crystal & symmetry & theory & m*_DOS,e [m₀] & lightest principal electron mass [m₀] & heaviest principal electron mass [m₀] & energy separation to the next conduction band at the CBM [eV] & m*_DOS,h [m₀] & lowest hole effective mass in any crystal direction [m₀] \\
\hline
SbBr3 & R3, rhombohedral & r²SCAN+D3 & 2.806 & 0.733 & 1.392 & 0.02 & 1.416 & 1.33 \\
CaMg5Sb2As2 & P-3m1, trigonal & r²SCAN+rVV10 & 1.57 & 0.27 & 1.56 & 0.37 & 2.43 & 0.84 \\
Ba4Sb2O & Cmcm & r2SCAN & 0.30 & 0.20 & 0.85 & 0.53 & 1.05 & 0.27 \\
Tl2InI3 & Cmmm, orthorhombic & r²SCAN+rVV10 & 0.41 & 0.26 & 0.60 & 0.50 & 0.78 & 0.25 \\
Cu2WS4 & P-42m & r²SCAN+rVV10 & 1.74 & 0.78 & 1.33 & 0.72 & 2.17 & 1.15 \\
TlTaO3 & Pm-3m, cubic & r²SCAN+rVV10 & 3.486 & 0.48 & 0.48 & 2.53 & 1.343 & 0.513 \\
Pb2MgTeO6 & Fm-3m & r2SCAN & 0.50 & 0.50 & 0.50 & 3.87 & 3.20 & 1.09 \\
KZn4P3 & R-3m, rhombohedral & r2SCAN & 2.418 & 0.247 & 2.301 & 0.83 & 1.104 & 0.361 \\